Computed values

| compound | space group | theory | energy of mixing from ScTiCo2 and ScGaCo2 in the Fm-3m structure [meV/atom] | Poisson's ratio (Hill average) | longitudinal speed of sound in a polycrystal [km/s] | transverse speed of sound in a polycrystal [km/s] | elastic Debye temperature [K] |
|---|---|---|---|---|---|---|---|
| Sc3Ti2GaCo6 | Immm, no. 71 | DFT (PBEsol) | 2.320 | 0.322 | 5.883 | 3.017 | 424.4 |